DFT results

lacunar spinel V₄GeSe₈(001) surface (thickness t = 10.0 Å) was studied in PBEsol, where its magnetization M equals 0.33 μB per atom.
Al₅Co(10-10) surface in P-3m1, No. 164 (thickness t = 4.9 Å) was studied in r2SCAN (remark: doubtful), where its magnetization M equals 0.19 μB per atom.
Within PBEsol, the (100) surface of UCuBi2 in P4/nmm (4.5 Å film) (remark: not the ground state) is found to have a magnetization M of 0.71 μB per atom.
Within PBEsol, the (010) surface of FeTa2O6 in C2/m (5.6 Å film) is found to have a magnetization M of 0.44 μB per atom.